DFT results

DFT (r2SCAN) run on a-InGaZnO4 (low density, 5.53 g/cc), O atom (bonded to 1 Ga and 2 Zn; 3.21 Å from the defect) at an O vacancy holding one H (charge -1; as H on metal; the missing O was bonded to 2 In and 1 Ga; nearest metals In at 1.9 Å, Ga at 1.9 Å, In at 2.1 Å, Zn at 3.9 Å and Zn at 3.9 Å) (remark: such values missed their lab check; a learned potential made the glass; metals trap two of the electrons, and in HSE06 such forms are almost never as stable as charge +1) finished: ¹⁷O quadrupolar coupling constant C_Q = -4.54 MHz, quadrupolar asymmetry = 0.83